{"formula": "RbZnI3 (rubidium zinc iodide)", "sg": "C2/m", "case": "(001) slab, 11.7 Å slab", "xc": "HSEsol", "VBM depth below vacuum [eV]": 6.6}
{"formula": "SrTiSn3", "sg": "P63/mmc", "case": "(11-20) surface, 6.9 Å film", "xc": "HSE06", "vacuum work function [eV]": 4.2}
{"formula": "Ca2GeP2", "sg": "Cmc21", "case": "neutral P monovacancy (VP) (5-fold site), cell size N_atoms = 30", "xc": "r2SCAN", "largest atomic shift in the host crystal [Å]": 0.355}
{"formula": "Mg2Pb4S3Se3", "sg": "P1", "case": "Sb-for-S substitution (SbS) (site 2 of 3), 1 out of 6", "xc": "AM05", "calculated largest Eg near the Fermi energy [eV]": 0.310, "calculated energy gap between occupied and unoccupied states [eV]": 0.000}
{"formula": "Ba3Mg2As4 (barium magnesium arsenide)", "sg": "C2/m", "case": "(010) slab, 9.1 Å slab", "xc": "HSEsol", "conduction band minimum below the vacuum level [eV]": 2.6}
{"formula": "Ag4CdHgBr8 (silver cadmium mercury bromide)", "sg": "Amm2", "xc": "GFN1-xTB (tight binding)", "cell volume per atom [Å^3/atom]": 34}
{"formula": "SrCuSb (strontium copper antimonide)", "sg": "P4/nmm", "xc": "PBEsol", "cell volume per atom [Å^3/atom]": 25}
{"formula": "In6GaP4As3", "sg": "P1", "xc": "r2SCAN+D3(BJ)-ATM", "calculated largest Eg near the Fermi energy [eV]": 0.611, "calculated energy gap between occupied and unoccupied states [eV]": 0.611}
{"formula": "intermetallic Co2Pd9Au", "sg": "P4/mmm", "case": "Fe-for-Co substitution (FeCo), 1 out of 8", "xc": "PET-OMat-S (machine-learned potential)", "substitution energy E_sub [eV]": -0.6}
{"formula": "Sc2Ni3Zn", "sg": "P63/mmc", "case": "(10-10) surface, 4.3 Å film", "xc": "r2SCAN", "density of states within about 0.2 eV of the Fermi energy [states/eV per atom]": 0.678}
{"formula": "GeBiTe3", "sg": "P-31m", "case": "Se-for-Te substitution (SeTe), 1 out of 18", "xc": "optB88-vdW", "remark": "doubtful: it includes the strain energy of another functional's geometry", "substitution energy E_sub [eV]": -0.3}
{"formula": "intermetallic PdIn", "case": "slab model of the (001) surface, ca. 10 Å thick", "xc": "HSE06", "density of states within about 0.2 eV of the Fermi energy [states/eV per atom]": 0.267}
{"formula": "ordered CdS0.125Se0.875", "sg": "P3m1", "case": "neutral Cd monovacancy (VCd) (site 6 of 8), cell size N_atoms = 48", "xc": "r2SCAN", "remark": "doubtful: the moment doesn't fit the electron count, so bands are partly filled on this k-mesh", "total magnetization of the cell [μB]": 0.843, "largest on-site spin moment [μB]": 0.123}
{"formula": "Ta2VO6 (tantalum vanadium oxide)", "sg": "P42/mnm", "case": "Sb-for-Ta substitution (Sb_Ta), 1 out of 8", "xc": "PBEsol", "remark": "not the ground state", "total magnetization of the cell [μB]": 10, "largest on-site spin moment [μB]": 1.756}
{"formula": "(010)-oriented In3Se2S2 surface", "sg": "C2/m", "case": "9.6 Å slab", "xc": "PBEsol", "surface formation energy [J/m²]": 0.4}
{"formula": "pyrochlore Sc2Mn2O7", "case": "Cd-for-Sc substitution (CdSc), 1 out of 8", "xc": "r2SCAN", "total magnetization of the cell [μB]": 23, "largest on-site spin moment [μB]": 2.677}